Simulation summary

[HSE06] zincblende GeSi in #216, Zr-for-Ge substitution, modeled as ordered, uncharged defect, with off-centering of the zirconium atom (remark: from a small supercell, whose images affect the defect strongly): minimum principal value of the onsite force-constant tensor Φii of the zirconium atom = 5.8 eV/Å², middle eigenvalue of the on-site force-constant matrix of Zr = 16.2 eV/Å², Zr self-force constant along the stiffest principal axis = 16.2 eV/Å²
[PBEsol] ZnInGaO4 in R3m, Zr on Zn's site, ordered model, charge +2 (remark: its small supercell probably lowers the symmetry): minimum principal value of the onsite force-constant tensor Φii of the zirconium atom = 27.6 eV/Å², middle eigenvalue of the on-site force-constant matrix of Zr = 27.8 eV/Å², Zr self-force constant along the stiffest principal axis = 28.0 eV/Å²